Calculated properties

1. CaLaMg in I4mm: rMS-RPBEl formation energy -0.01 eV per atom
2. Ta3ZnN in Cmcm, at 6 gigapascals: PBEsol electronic density of states near the Fermi level (within about 0.2 eV) 0.387 states/eV per atom
3. C24H16S2 in P2_1/c, at 0.5 gigapascals: r2SCAN+D3(BJ)-ATM calculated VBM–CBM gap 1.82 eV
4. TiHfCN in R3m: PBEsol electronic density of states near the Fermi level (within about 0.2 eV) 0.297 states/eV per atom, Fermi-surface average of v_F 6.654 10⁵ m/s
5. MgZnSe2 in P-6m2: LDA formation energy -0.81 eV per atom
6. AgNiSn in F-43m: LDA (remark: without LO-TO splitting) top zone-centre optical mode 231 cm⁻¹
7. ordered TiPtS1.5Se2.5 in Pm: SCAN (remark: doubtful: it includes the strain energy of another functional's geometry) formation energy -0.92 eV per atom
8. Hf4IrRh3As4 in P-43m: PBEsol Poisson's ratio (Voigt–Reuss–Hill average) 0.339, speed of sound (longitudinal, polycrystalline) 4.692 km s⁻¹, S-wave velocity of the polycrystalline material 2.315 km s⁻¹, θ_D from the mean sound velocity 294.2 K